With r2SCAN, we obtain for Li3Tl3PtO8 (space group R-3m) a volume of 12.3 Å³/atom.
Calculations on AgPd3S (space group Pma2) with r2SCAN yield an interband ε2 (3 eV) of 9.3 and an interband ε2 (5 eV) of 6.3.